formula	case	method	remark	result
gaseous CBrI2⁺	singlet, cation of: bromodiiodomethyl radical	ωB97X-D3(BJ)	-	energy of zero-point vibrations 0.164 eV
gaseous ScCl3(SMe2)	name: trichloro(dimethyl sulfide)scandium	binary-encounter-Bethe (BEB) theory on Hartree-Fock orbitals with an ωB97M-V threshold	not checked against measurements; Hartree-Fock's electronic state may differ from DFT's	peak total electron-impact ionisation cross-section 20.9 Å²; electron ionization (EI) cross-section peak energy 72 eV